{"formula": "ideal fcc Ir crystal", "case": "pulled normal to (210) at 0 K with the lateral lattice held and no shear, in its smallest cell, which allows no slip", "xc": "DFT (r2SCAN)", "mean transverse (lateral) stress at maximum normal stress, positive in tension [GPa]": 28.2}